Simulation summary

| formula | case | functional | remark | spin moment of the ferromagnetic slab after coating minus that before [μB per molecule] |
|---|---|---|---|---|
| adsorbate-free Co(0001) surface | ordered monolayer of the amine C8H19N (R-NH2 → RNH2*, R = octyl), 3.81 molecules per nm², 1 per cell | rev-vdW-DF2 | not checked against measurements; uncertain by about 0.2 μB | -0.2 |